Computed values

- SH/H-terminated Ge(100)-(2×1) (one of each per dimer, all SH on the same side of the dimer row), band of the S-H stretch of weakly hydrogen-bonded SH bonded to Ge (one mode per cell) at the reacting site after the step S-H* + MoO2Cl2 → S-MoO2Cl* + HCl, lateral cell size 1.3 nm²: rev-vdW-DF2 (remark: not checked against measurements; the product may have lower forms) infrared intensity I⊥ (per cell, field perpendicular to the surface plane) 0.1 km/mol